DFT results

With GFN1-xTB (tight binding), we obtain for MoW₂NbSe₈ in #25 (-0.75% (010) biaxial strain) a density of states within about 0.4 eV of the Fermi level of 0.308 states/eV per atom, an energy relative to the unstrained cell of 1.095 meV/atom and a mean in-plane stress, positive in tension of -1.282 GPa. With PBE+D3, we obtain for AuCu3O8 in Amm2 a density of states within about 0.4 eV of the Fermi level of 0.471 states/eV per atom.